DFT results

At the HSE06@PBE level, the (100) surface plane of Ga1 In2 P3 (space group Imm2) (8.0 Å thick film) shows an ionization energy of 5.66 eV.
At the PBE level, the (100) surface of Ga4AlAs4Sb (space group Imm2) (4.1 Å film) shows an ionization energy of 4.86 eV.
At the r2SCAN level, the (100) surface plane of bronze-phase TiO2 (17.3 Å thick film) shows an ionization energy of 7.78 eV. Measurements on TiO2 (phase not stated) find an ionisation energy of 7.3 eV.
According to LDA, a 2D form of ordered W0.5Mo0.5S2 (space group Pmmn) (1 monolayer) has an ionization energy of 6.06 eV.
At the PBEsol level, the (11-20) surface plane of ilmenite-type NaBiO3 (8.4 Å thick film) shows an ionization energy of 6.88 eV.
At the HSE06@PBE level, a sheet of Ge2CO2 (space group I-4m2) (3 layers) shows an ionization energy of 8.46 eV.
At the PBEsol level, the (10-10) surface plane of alpha-AlF3 (space group R-3c) (5.7 Å thick film) shows an ionization energy of 9.88 eV.
At the HSE06 level, the (11-20) surface plane of ordered ZnS0.5Te0.5 (space group P3m1) (8.1 Å thick film) shows an ionization energy of 5.99 eV.
At the RPBE level, the (010) surface plane of Bi1 I1 Se1 (space group Pnma) (8.4 Å thick film) shows an ionization energy of 5.77 eV. When Bi1 I1 Se1 (Pnma) is measured, the ionisation energy is 6.3 eV (approximate, BiOI contamination on sample surface).
At the PBE level, the (111) surface of K2Te (space group Fm-3m) (9.5 Å film) shows an ionization energy of 3.52 eV.
At the PBE level, the (110) surface of InN (space group F-43m) (10.6 Å film) shows an ionization energy of 5.07 eV.
According to PBEsol, the (101) surface plane of ordered Ba0.5Sr0.5Cl2 (space group P4/mmm) (4.1 Å thick film) has an ionization energy of 7.02 eV.
At the r2SCAN+D3(BJ)-ATM level, a 2D form of ordered In0.5Ga0.5Te (space group P6_3mc) (1 monolayer) (remark: doubtful) shows an ionization energy of 5.54 eV.
At the TPSS level, the (100) surface plane of tetragonal GeO2 (6.6 Å thick film) shows an ionization energy of 8.53 eV.
According to HSE06@PBE, the (11-20) surface plane of ordered Cd0.5Zn0.5Se (space group P3m1) (8.3 Å thick film) has an ionization energy of 6.44 eV.
According to LDA, a 2D form of S1 Se1 W1 (space group R3m) (2L) (remark: doubtful) has an ionization energy of 4.62 eV.
According to PBE, the (11-20) surface of InScSe3 (space group P63/mmc) (4.3 Å film) has an ionization energy of 5.68 eV.
At the PW91 level, the (0001) surface plane of alpha-quartz SiO2 (9.1 Å thick film) shows an ionization energy of 8.16 eV. In the lab, SiO2 (amorphous) shows an ionisation energy of 9.4 eV.
At the PBE level, the neutral W vacancy (V_W) in a sheet of S2 W1 (biaxial strain ε∥ = +1.2%, cell size 36 atoms) shows an ionization energy of 5.62 eV.
According to HSE06, the (11-20) surface plane of As1 Cl1 Mg2 (space group R3m) (8.7 Å thick film) has an ionization energy of 5.71 eV.
According to PBE0@PBE, a (100) film of BaHCl (about 9 Å thick, with Pb for the outermost Ba) has an ionization energy of 5.80 eV.
According to PBEsol, the (100) surface plane of Br1 Cs3 I2 (space group Cmmm) (9.4 Å thick film) has an ionization energy of 4.77 eV.
According to r2SCAN, the (100) surface of Cd5S2Se2Te (space group Imm2) (8.6 Å film) has an ionization energy of 5.99 eV.
According to optB88-vdW, the (11-20) surface plane of Pb1 S1 Se1 Sn1 (space group R3m) (6.4 Å thick film) has an ionization energy of 4.65 eV.